When neutral palladium on the manganese site (Pd$_\text{Mn}$) in trigonal Mg$_{2}$MnPd$_{3}$ (#164) (simulation box of 36 atoms) is calculated with DFT (PBEsol) (remark: not the ground state), the average outward breathing displacement of the defect's nearest neighbours is 0.082 angstrom and the maximum host-atom displacement Δr$_{max}$ is 0.086 angstrom.
We ran r2SCAN meta-GGA on a neutral titanium vacancy (V$_\text{Ti}$) (next to 4 O) in tetragonal Ti$_{8}$CO$_{4}$ (#115) (simulation box of 26 atoms) and found that its average outward breathing displacement of the defect's nearest neighbours is -0.009 angstrom and its maximum host-atom displacement Δr$_{max}$ is 0.088 angstrom.
When a neutral cadmium vacancy (V$_\text{Cd}$) (site 4 of 4) in rhombohedral ordered Cd$_{0.8}$Zn$_{0.2}$S$_{0.2}$Se$_{0.8}$ (#160) (simulation box of 30 atoms) is calculated with r2SCAN meta-GGA, the average outward breathing displacement of the defect's nearest neighbours is -0.014 angstrom and the maximum host-atom displacement Δr$_{max}$ is 0.140 angstrom.
We ran r2SCAN meta-GGA on a neutral Si vacancy in ZrPdSi (Pnma) (24-atom cell) and found that its average outward breathing displacement of the defect's nearest neighbours is -0.036 angstrom and its maximum host-atom displacement Δr$_{max}$ is 0.100 angstrom.